Formula & Symmetry & Functional & Remark & Energy of mixing ΔE_mix (reference states: CaNi4O8 and CaNi4S8, both in space group R-3m) [meV/atom] \\
\hline
Ni4CaS2O6 & No. 164 & HSE03 & doubtful: the cell and its end members may not have kept one structure & 69.50 \\